baddeleyite (ZrO2), F dopant on an O site complexed with a Nb dopant on a Zr site (F(O)–Nb(Zr)), charge +1, spin 1/2, on the O site with 3 Zr at a mean 2.09 Å, about C1 symmetry, nucleus: Zr with 7 O at 2.05 to 2.31 Å, 3.5 Å from the atom with the most spin; r²SCAN on HSE06 geometries (remark: not checked against measurements); e²qQ/h (⁹¹Zr): -27.4 MHz